Calculated properties

scalar-relativistic Hartree-Fock run on free pair of neutral copper and mercury atoms, lowest electronic state found, relative to the separate atoms (remark: not checked against measurements) finished: interatomic potential at 0.35 Å = 8121.7 eV, interatomic potential at 0.4 Å = 5542.5 eV, interatomic potential at 0.45 Å = 3914.2 eV, interatomic potential at 0.5 Å = 2819.4 eV, interatomic potential at 0.6 Å = 1485.8 eV, interatomic potential at 0.7 Å = 820.7 eV
scalar-relativistic ωB97M-V run on free pair of neutral calcium and rubidium atoms, lowest electronic state found, relative to the separate atoms (remark: not checked against measurements) finished: interatomic potential at 2 Å = 6.384 eV, interatomic potential at 2.2 Å = 3.966 eV, interatomic potential at 2.4 Å = 2.674 eV, interatomic potential at 2.6 Å = 1.927 eV, interatomic potential at 2.8 Å = 1.443 eV, interatomic potential at 3 Å = 0.956 eV
scalar-relativistic r2SCAN run on free pair of neutral manganese and lanthanum atoms, lowest electronic state found, relative to the separate atoms (remark: not checked against measurements) finished: interatomic potential at 0.3 Å = 8665.8 eV, interatomic potential at 0.35 Å = 5836.1 eV, interatomic potential at 0.4 Å = 4087.9 eV, interatomic potential at 0.45 Å = 2906.6 eV, interatomic potential at 0.5 Å = 2070.7 eV, interatomic potential at 0.6 Å = 1112.6 eV
scalar-relativistic Hartree-Fock run on free pair of neutral helium and vanadium atoms, lowest electronic state found, relative to the separate atoms (remark: not checked against measurements) finished: interatomic potential at 0.6 Å = 77.34 eV, interatomic potential at 0.7 Å = 49.41 eV, interatomic potential at 0.8 Å = 32.61 eV, interatomic potential at 0.9 Å = 21.59 eV, interatomic potential at 1 Å = 14.18 eV, interatomic potential at 1.1 Å = 9.279 eV
scalar-relativistic PBE0 run on free pair of neutral gallium and iodine atoms, lowest electronic state found, relative to the separate atoms (remark: not checked against measurements) finished: interatomic potential at 0.7 Å = 784.6 eV, interatomic potential at 0.8 Å = 477.2 eV, interatomic potential at 0.9 Å = 290.9 eV, interatomic potential at 1 Å = 180.3 eV, interatomic potential at 1.1 Å = 114.7 eV, interatomic potential at 1.2 Å = 74.58 eV
scalar-relativistic LDA run on an isolated pair of neutral O and Rb atoms, lowest electronic state found, relative to the separate atoms (remark: not checked against measurements) finished: interatomic potential at 1 Å = 41.48 eV, interatomic potential at 1.1 Å = 23.60 eV, interatomic potential at 1.2 Å = 13.17 eV, interatomic potential at 1.3 Å = 6.987 eV, interatomic potential at 1.4 Å = 3.179 eV, interatomic potential at 1.5 Å = 0.721 eV
scalar-relativistic LDA run on an isolated pair of neutral Zn and Sr atoms, lowest electronic state found, relative to the separate atoms (remark: not checked against measurements) finished: interatomic potential at 0.25 Å = 11508.4 eV, interatomic potential at 0.3 Å = 7427.7 eV, interatomic potential at 0.35 Å = 4959.5 eV, interatomic potential at 0.4 Å = 3463.2 eV, interatomic potential at 0.45 Å = 2470.9 eV, interatomic potential at 0.5 Å = 1803.8 eV
scalar-relativistic CCSD(T) run on an isolated pair of neutral N and S atoms, lowest electronic state found, relative to the separate atoms (remark: not checked against measurements) finished: interatomic potential at 0.8 Å = 67.33 eV, interatomic potential at 0.9 Å = 35.20 eV, interatomic potential at 1 Å = 16.32 eV, interatomic potential at 1.1 Å = 5.613 eV, interatomic potential at 1.2 Å = -0.215 eV, interatomic potential at 1.3 Å = -3.157 eV